compound	space group	theory	E_f [eV per atom]
MgHf2Co2	P4/mbm	r2SCAN	-0.16